ZrMoS4, sheet, +2.4% biaxial strain in its plane / optB88-vdW / EA: 6.3 eV
ordered W0.5Mo0.5Te2, 2D sheet / revTPSS / EA: 3.6 eV
boron antimonide, 2D sheet / r2SCAN / EA: 4.2 eV
Mo3S5Se, 2D sheet / PW91 (remark: doubtful) / EA: 3.9 eV
Sc2In2SeS3Te2, 2D sheet / HSE06 (remark: doubtful) / EA: 5.1 eV
ordered In0.5Ga0.5S, 2D sheet / PBEsol (remark: doubtful) / EA: 4.2 eV
indium monosulfide, 2D sheet, on the lattice of InSe / HSE06@PBE / EA: 5.0 eV
ordered GaSe0.5S0.5, 2D sheet, -0.5% biaxial strain in its plane / PBE (remark: doubtful) / EA: 4.0 eV
hafnium disulfide, 2D sheet / rVV10 / EA: 5.2 eV
CPH6F, 2D sheet / HSE06@PBE (remark: doubtful) / EA: 2.4 eV
ZrSnS2Se2, sheet, -1% biaxial strain in its plane / r2SCAN / EA: 6.2 eV
CaZnCl4, 2D sheet / r2SCAN / EA: 3.6 eV
nickel dioxide, 2D sheet, +1.5% biaxial strain in its plane / HSE06 / EA: 6.8 eV
gallium(II) sulfide, 2D sheet / MS2 / EA: 3.8 eV
MnLa2Se2Te2, 2D sheet / PBE / EA: 5.0 eV
BiSbSe3, 2D sheet / HSE06 (remark: doubtful) / EA: 4.8 eV
NiTiO2Br2, 2D sheet / RPBE (remark: doubtful) / EA: 5.7 eV
cadmium oxide, 2D sheet, -1.2% biaxial strain in its plane / HSE06 / EA: 3.7 eV
SnSb2S2Te2, 2D sheet, +4% biaxial strain in its plane / PBE (remark: doubtful) / EA: 5.1 eV
tin monoxide, 2D sheet / PW91 / EA: 2.4 eV
ordered W0.5Mo0.5O3, 2D sheet / PBEsol+U (remark: doubtful) / EA: 6.7 eV
SnSSe, sheet, +3% biaxial strain in its plane / RPBE+D3+SOC (remark: doubtful) / EA: 5.3 eV
Bi2Te3, sheet, +1% biaxial strain in its plane / PBE0@PBE / EA: 4.1 eV
BaBi2Te4, 2D sheet, on the lattice of PbBi2Te4 / r2SCAN / EA: 4.3 eV